DFT (r2SCAN) run on orthorhombic Ti₂IrNiSi₂ [Pmn2₁, #31], -3% isotropic strain within the (100) plane finished: a-axis length = 3.846 Å, unit-cell parameter b = 6.032 Å, unit-cell edge length c = 6.917 Å, calculated density = 8.336 g/cm^3, mean NN distance = 2.401 Å, shortest Ir–neighbor distance in the first coordination shell = 2.343 Å
DFT-PBEsol run on cubic silver tungstate [Fd3̄m, #227] finished: one-third of the trace of the high-frequency dielectric tensor = 5.067, min. optical phonon freq. at Γ (imag. as negative) = 45.59 1/cm
MACE-MPA-0 (machine-learned potential) run on ScPb2NbO6 [Amm2] finished: compression modulus = 93 GPa
PBE0@PBE run on Ge3Si3N8 [C2], -2.4% biaxial strain in the (010) plane finished: calculated energy gap = 5.12 eV
DFT-PBE run on hexagonal Ru₂Co [P6₃/mmc, #194] finished: electronic density of states near the Fermi level (within about 0.2 eV) = 0.990 states/eV per atom, DOS spin polarization near EF = -2.64 %, max. atomic spin moment ms = 1.105 μ_B
WC run on tetragonal TaHfC₂ [P4/mmm, #123], at p = 5 GPa finished: electronic density of states near the Fermi level (within about 0.2 eV) = 0.265 states/eV per atom, mean carrier speed at the Fermi energy = 8.039 10⁵ m/s
SevenNet-0 (machine-learned potential) run on rhombohedral Sc₂BiAlO₆ [R3, #146], uniaxial strain ∥ [0001]: -1% finished: cell volume per atom = 12.1 Å³/atom
SevenNet-l3i5 (machine-learned potential) run on monoclinic CoPt₂NiSi₄ [Pm, #6] finished: compression modulus = 173 GPa
EAM (force field) run on L12 PdAu₃ [Pm3̄m, #221], uniaxial ε_[001] = +3%, ε⊥ = 0 (remark: without LO-TO splitting) finished: highest-frequency Γ mode without LO–TO splitting = 135 1/cm
PET-OMAD-S (machine-learned potential) run on tetragonal Mo₄O₅ [I4/m, #87] (remark: doubtful: the cell's symmetry or starting geometry may have kept it from a lower structure; without LO-TO splitting) finished: highest-frequency Γ mode without LO–TO splitting = 586 1/cm
DFT-PBE run on orthorhombic TiNbRu₄NiAl₃ [Amm2, #38] finished: cell volume per atom = 14.2 Å³/atom
DFT-PBEsol run on tetragonal Sr₂ZnN₂ [I4/mmm, #139], +2% isotropic strain within the (100) plane (remark: doubtful) finished: one-third of the trace of the high-frequency dielectric tensor = 6.412, long-wavelength index of refraction (isotropic average) = 2.532